Calculated properties

Within DFT (PBE), ordered Hf0.5Zr0.5WP2 in Pmm2 (-1.5% (010) biaxial strain) is found to have an energy difference ΔE with respect to the unstrained lattice of 7.101 meV/atom and a mean biaxial stress (tension positive) of -4.692 GPa.